Simulation summary

LAK on r2SCAN geometries gives an O atom (bonded to 2 In and 1 Zn; 3.29 Å from the defect) at an O vacancy holding one H (charge +1; as H on metal; the missing O was bonded to 1 In, 1 Ga and 1 Zn; nearest metals Ga at 1.8 Å, Zn at 1.9 Å, In at 2.2 Å, Zn at 3.2 Å and Ga at 3.2 Å) in a-InGaZnO4 (cooling rate 270 K/ps) (remark: such values missed their lab check; a learned potential made the glass) a quadrupole coupling C_Q of ¹⁷O of 2.91 MHz.